{"formula": "Ti4PbSiN2", "sg": "P-6m2, No. 187", "xc": "PET-OMat-S (machine-learned potential)", "energy of formation [eV/atom]": -1.07}
{"formula": "Au2BiSe", "sg": "R-3m, No. 166", "xc": "PET-OMAD-S (machine-learned potential)", "energy of formation [eV/atom]": 0.01}
{"formula": "RbBiS2", "sg": "R3m, No. 160", "xc": "hybrid DFT (HSE06)", "energy of formation [eV/atom]": -0.78}
{"formula": "Zn7HgSe7Te", "sg": "P3m1, No. 156", "xc": "DFT (r2SCAN)", "energy of formation [eV/atom]": -0.71}
{"formula": "SrLa2Zn3Ag3", "sg": "P-62m, No. 189", "xc": "DFT (PBEsol)", "energy of formation [eV/atom]": -0.27}
{"formula": "Mg3Zn3Se5Te", "sg": "P3m1, No. 156", "xc": "hybrid DFT (HSE06)", "energy of formation [eV/atom]": -1.09}
{"formula": "Fe2Ni3Ge", "sg": "P-3m1, No. 164", "xc": "DFT (LDA)", "energy of formation [eV/atom]": -0.11}
{"formula": "GePtS2Te2", "sg": "P-3m1", "xc": "hybrid DFT (HSE06)", "remark": "doubtful: it includes the strain energy of another functional's geometry", "energy of formation [eV/atom]": -0.19}
{"formula": "ScInSe2", "sg": "R3m, No. 160", "xc": "SCAN", "remark": "doubtful: it includes the strain energy of another functional's geometry", "energy of formation [eV/atom]": -1.32}
{"formula": "CoRuAl", "sg": "I4mm, No. 107", "xc": "RPA@PBEsol", "remark": "doubtful: it includes the strain energy of another functional's geometry", "energy of formation [eV/atom]": -0.25}
{"formula": "TaZrCoSi2", "sg": "C2/m", "xc": "DFT (PBEsol)", "energy of formation [eV/atom]": -0.84}
{"formula": "Mn2Fe3Co3", "sg": "R-3m, No. 166", "xc": "PET-OMat-S (machine-learned potential)", "energy of formation [eV/atom]": 0.07}
{"formula": "VRhCoIr", "sg": "Pmmm, No. 47", "xc": "DFT (PBEsol)", "energy of formation [eV/atom]": -0.37}
{"formula": "Sn2SSe", "case": "nanosheet", "xc": "WC", "remark": "doubtful: it includes the strain energy of another functional's geometry", "energy of formation [eV/atom]": -0.38}
{"formula": "MgCr5Se8", "sg": "F-43m, No. 216", "xc": "DFT (PBEsol)", "energy of formation [eV/atom]": -0.52}
{"formula": "Y2GeC", "sg": "P63/mmc, No. 194", "xc": "MS0", "energy of formation [eV/atom]": -0.55}
{"formula": "Pt3S2Se2Te2", "sg": "P3m1, No. 156", "xc": "r2SCAN+rVV10", "energy of formation [eV/atom]": -0.40}
{"formula": "Ru4PtNi", "sg": "P3m1, No. 156", "xc": "PET-OMat-S (machine-learned potential)", "energy of formation [eV/atom]": 0.08}
{"formula": "Hf2TiSiC4", "sg": "P3m1, No. 156", "case": "P3m1 ordered phase, 30% dissimilar pairs", "xc": "DFT (PBEsol)", "energy of formation [eV/atom]": -0.15}
{"formula": "W2VSe4Te2", "sg": "P3m1, No. 156", "xc": "r2SCAN+D3(BJ)", "remark": "doubtful: it includes the strain energy of another functional's geometry", "energy of formation [eV/atom]": -0.47}
{"formula": "Sc9Al3N2", "sg": "P-3m1, No. 164", "xc": "DFT (r2SCAN)", "energy of formation [eV/atom]": -0.92}
{"formula": "ScBi3Sb2Se9", "sg": "P3m1, No. 156", "xc": "r2SCAN+D3(BJ)", "energy of formation [eV/atom]": -0.62}
{"formula": "RuNi2Cu2Al5", "sg": "P4mm, No. 99", "xc": "DFT (PBEsol)", "energy of formation [eV/atom]": -0.51}
{"formula": "Mg4La4Al3CdIn4", "sg": "P-43m, No. 215", "xc": "hybrid DFT (HSE06)", "energy of formation [eV/atom]": -0.34}
{"formula": "CoNi3Al4", "sg": "P4/mmm, No. 123", "xc": "rVV10", "energy of formation [eV/atom]": -0.64}
{"formula": "Bi2PTe3", "sg": "Cm, No. 8", "xc": "r2SCAN+D3(BJ)", "energy of formation [eV/atom]": -0.02}
{"formula": "Au2AgSb", "sg": "P4/mmm, No. 123", "xc": "optB88-vdW", "energy of formation [eV/atom]": 0.24}
{"formula": "Ta2Nb2C3", "sg": "C2/m, No. 12", "xc": "DFT (r2SCAN)", "energy of formation [eV/atom]": -0.74}
{"formula": "SnSb", "sg": "Pmna", "xc": "N12", "energy of formation [eV/atom]": 0.01}
{"formula": "zirconium monogermanide", "sg": "P63/mmc, No. 194", "case": "wurtzite input cell", "xc": "SOGGA", "energy of formation [eV/atom]": -0.33}
{"formula": "Sr2BiTaO6", "sg": "Fm-3m, No. 225", "xc": "DFT (PBEsol)", "energy of formation [eV/atom]": -2.52}
{"formula": "Ti2V4MoWSi4", "sg": "Cm, No. 8", "xc": "r2SCAN+SOC", "remark": "doubtful: it includes the strain energy of another functional's geometry", "energy of formation [eV/atom]": -0.25}